First-principles data

[r²SCAN+rVV10 with HSE06 band edges] Pm-3m YB6(110) on Cm InGa3N4(010) [wurtzite (11-20)] (remark: this method failed a lab check: a barrier's change between two metals on one substrate): barrier height ΦBn = 0.580 eV, barrier height ΦBp = 1.61 eV
[r²SCAN+rVV10 with HSE06 band edges] Fm-3m Al(111) on I41/a SrMoO4(112), fit 3 (remark: this method failed a lab check: a barrier's change between two metals on one substrate): barrier height ΦBn = 0.409 eV, barrier height ΦBp = 4.77 eV